Simulation summary

- Ca$_3$Zn$_8$Sn$_3$ (Immm, No. 71): r2SCAN meta-GGA interband imaginary permittivity ε″ at 3 eV 14, interband imaginary permittivity ε″ at 5 eV 4.8
- Ac(OH)Br2 (P21/m): r²SCAN+rVV10 m$_e$* at 22° from a 0.57 m₀, electron effective mass m$_e$* along the b direction 0.68 m₀, effective mass of electrons in the [101] direction 0.70 m₀
- KCo2S2 (I4/mmm): r2SCAN meta-GGA V$_{zz}$ at the K nucleus -1.26 ×10²¹ V/m², quadrupole asymmetry parameter for potassium 0.00, magnitude of e²qQ/h at the K site 1.83 MHz, highest pure quadrupole resonance frequency of potassium 0.915 MHz, V$_{zz}$ at the Co nucleus 1.55 ×10²¹ V/m², quadrupole asymmetry parameter for cobalt 0.00
- TiTaNi$_6$ (P-6m2, No. 187): r2SCAN meta-GGA enthalpy of formation -0.4 eV atom⁻¹
- Pd$_{12}$AuB$_4$ (Im-3, No. 204): r2SCAN meta-GGA quadrupole asymmetry parameter for boron 0.00, magnitude of e²qQ/h at the B site 0.198 MHz, highest pure quadrupole resonance frequency of boron 0.099 MHz
- SrIrInSn (R3m, No. 160): r2SCAN meta-GGA average QTAIM charge of Sr 1.38 e, average QTAIM charge of Ir -1.48 e, average QTAIM charge of In 0.05 e, average QTAIM charge of Sn 0.05 e
- Ba$_2$Pd$_6$AuSb (C2/m, No. 12): r2SCAN meta-GGA reflectivity (450 nm) 51 %, reflectivity (550 nm) 54 %, reflectivity (633 nm) 52 %, reflectivity (650 nm) 52 %
- KPuO$_4$ (C2/c, No. 15): r²SCAN+U mean K Bader volume 19.5 Å3, mean Pu Bader volume 13.5 Å3, mean O Bader volume 15.7 Å3